Simulation summary

r²SCAN predicts that Bi [Pnma] (started as Pnma) has a calculated band gap of 0.00 eV. Experiment gives Bi (phase not stated) a band gap of 0.8 eV (monolayer, planar honeycomb bonded to SiC(0001), topologically nontrivial gap).
GAM gives Ca3Mg2Au2P4 [P-3m1] (+3.6% shear strain between [0001] and [1-100]) a calculated band gap of 0.00 eV.
r2SCAN+rVV10 gives IrPdGe [P4/nmm] (+2% biaxial strain in the (100) plane) a calculated band gap of 0.00 eV.
HSE06 predicts that GaAl3SbAs3 [P3m1] (-1.2% biaxial strain in the (0001) plane) has a calculated band gap of 0.79 eV.
r2SCAN+rVV10 gives Hf2ZrSeTe5 [P3m1] a calculated band gap of 0.00 eV.
GGA-PBEsol gives Nb2TaMo6 [C2/m] (-4.5% uniaxial strain along [100], other dimensions held) a calculated band gap of 0.00 eV.
r²SCAN predicts that trigonal BaSi2 has a calculated band gap of 0.00 eV. In the lab, BaSi2 (Pnma) shows a band gap of 1.3 eV.
HSE06 gives Pd2TeSeS2 [P1] a calculated band gap of 1.18 eV.
HSE03 predicts that Ti2VRuN4 [P-6m2] has a calculated band gap of 0.00 eV.
HSE06 predicts that Mg2CoZn3 [R-3m] has a calculated band gap of 0.00 eV.
LDA gives Cs2CaCd2S4 [C2/m] a calculated band gap of 1.98 eV.
r2SCAN+D3(BJ) gives Bi2Te3-type In2Te3 (+2.25% uniaxial strain along [11-20]) a calculated band gap of 0.00 eV. In the lab, unstrained In2Te3 (F-43m) shows a band gap of 1.0 eV (298 K).
HISS gives Nb2Fe3Mo [R-3m] a calculated band gap of 0.00 eV.
HSE06 gives Sn4Se5 [I4/m] (+3% shear strain between [100] and [001]) a calculated band gap of 0.00 eV.
HSE03 predicts that Sc2HfAs3 [I4/mmm] has a calculated band gap of 0.00 eV.
r2SCAN+D3(BJ) gives Mo2V2STe7 [P3m1] (+1% uniaxial strain along [0001]) a calculated band gap of 0.00 eV.
GGA-PBEsol predicts that CrGaBr2F [P4/mmm] (spins alternating (001) planes) has a calculated band gap of 0.00 eV.
HSE12 predicts that Rh5Al3 [Cmmm] (+2% biaxial strain in the (010) plane, other dimensions held) has a calculated band gap of 0.00 eV.
B3PW91 gives Pb2Cd4SSe5 [P3m1] a calculated band gap of 1.80 eV.
DD-RSH-CAM+SOC gives C22H12Te4 [P-1] a calculated band gap of 1.94 eV.
HSE06+D3(BJ) predicts that InGaSe2Te [Cm] has a calculated band gap of 0.00 eV.
SCAN+rVV10 gives Nb2NiPt [P2/m] (+0.75% biaxial strain in the (001) plane) a calculated band gap of 0.00 eV.
DD-RSH-CAM predicts that C4H8N10O8 [P-1] (at 1 GPa) has a calculated band gap of 5.41 eV.
BLYP gives Pd3Al [Fm-3m] a calculated band gap of 0.00 eV.